{"formula": "C20H22N4O6", "sg": "P-1", "xc": "r2SCAN+rVV10 shifted to the HSE06 gap", "threshold energy for direct absorption of 1 per micrometer [eV]": 3.36, "calculated energy difference ΔE (absorption onset minus band gap) [eV]": 0.07, "threshold energy for direct absorption of 10 per micrometer [eV]": 3.38, "589 nm absorption coefficient due to k-conserving transitions [per μm]": 0.00, "ideal PCE at 0.5 μm absorber thickness (direct transitions only) [%]": 1.9}
{"formula": "BaScAs2O8", "sg": "C2/m", "xc": "r2SCAN shifted to the HSE06 gap", "RI (long-wavelength limit)": 1.78, "high-frequency dielectric constant": 3.17, "index of refraction n for 589 nm light": 1.86, "optical anisotropy Δn in the long-wavelength limit": 0.237, "birefringence at a wavelength of 589 nm": 0.370, "V_d": 10}
{"formula": "Ba6AsS2Br3", "sg": "C2/m", "xc": "hybrid DFT (HSE06)", "calculated bandgap [eV]": 0.00}
{"formula": "Ba2Au6SnSb (barium gold tin antimonide)", "sg": "C2/m", "xc": "DFT (r2SCAN)", "real part of the relative permittivity at 633 nm": -6.7, "dielectric loss factor ε″ at 633 nm wavelength": 12}
{"formula": "Hf-Zn-Sn compound Hf6ZnSn2", "sg": "P-62m", "xc": "DFT (r2SCAN)", "Hf 5d orbital occupancy per atom": 3.1, "centroid of the occupied Hf 5d PDOS (E_F = 0) [eV]": -1.51, "Zn 3d orbital occupancy per atom": 9.9, "centroid of the occupied Zn 3d PDOS (E_F = 0) [eV]": -7.33, "Sn 5s orbital occupancy per atom": 1.3, "centroid of the occupied Sn 5s PDOS (E_F = 0) [eV]": -8.00}
{"formula": "Sc8InAl2", "sg": "Immm", "xc": "DFT (r2SCAN)", "Sc 3d orbital occupancy per atom": 1.8, "centroid of the occupied Sc 3d PDOS (E_F = 0) [eV]": -1.07, "In 5s orbital occupancy per atom": 1.2, "centroid of the occupied In 5s PDOS (E_F = 0) [eV]": -5.98, "In 5p orbital occupancy per atom": 3.0, "centroid of the occupied In 5p PDOS (E_F = 0) [eV]": -1.93}
{"formula": "Pb(HF2)F3", "sg": "C2/c", "xc": "r2SCAN+rVV10", "convex hull distance ΔE_hull [meV atom⁻¹]": 63, "atomization energy per atom [eV/atom]": 3.33, "density [g cm⁻³]": 5.82, "formation enthalpy with spin-orbit coupling [eV/atom]": -1.880}
{"formula": "Cu-Hf-In compound Cu2HfIn", "sg": "Fm-3m", "xc": "DFT (r2SCAN)", "L*": 73, "color coordinate a*": 7, "CIE 1976 b* coordinate": 5, "chroma C*": 9}
{"formula": "elpasolite YNaCs2Cl6", "xc": "r2SCAN + SOC", "spin splitting of the valence band [meV]": 0.00, "coefficient α of the SOC-induced valence-band spin splitting [eV Å]": 0.00, "split-off gap in the conduction band [eV]": 0.051, "magnitude of the conduction-band spin splitting [meV]": 0.00, "conduction-band spin-splitting coefficient α [eV Å]": 0.00}
{"formula": "Mg-Ru-Pd compound Mg8RuPd2", "sg": "Immm", "xc": "DFT (r2SCAN)", "σ_abs/V for a small spherical nanoparticle in water at λ = 400–700 nm [μm²/μm³]": 19, "σ_abs/V for a small spherical nanoparticle in water at λ = 700–1350 nm [μm²/μm³]": 5.2}
{"formula": "Y-Mg compound Y3Mg7", "sg": "C2/m", "xc": "DFT (r2SCAN)", "elastic constant C11 [GPa]": 62.6, "elastic constant C12 [GPa]": 31.4, "elastic constant C13 [GPa]": 30.6, "elastic constant C22 [GPa]": 82.5, "elastic constant C23 [GPa]": 9.6, "elastic constant C33 [GPa]": 86.1}
{"formula": "Mn-Pd-Pt compound MnPd6Pt", "sg": "Fm-3m", "xc": "DFT (r2SCAN)", "interband imaginary permittivity ε″ at 0.5 eV": 100, "interband imaginary permittivity ε″ at 0.75 eV": 56, "interband imaginary permittivity ε″ at 1 eV": 38, "interband imaginary permittivity ε″ at 1.25 eV": 28, "interband imaginary permittivity ε″ at 1.5 eV": 21, "interband imaginary permittivity ε″ at 2 eV": 14}